First-principles data

compound; symmetry; system; method; lowest zone-center optical phonon frequency (negative if imaginary) [cm^-1]
magnesium antimonide Mg3Sb2; No. 164; uniaxially strained by +1.6% along [0001], zero transverse strain; PBEsol; 73.76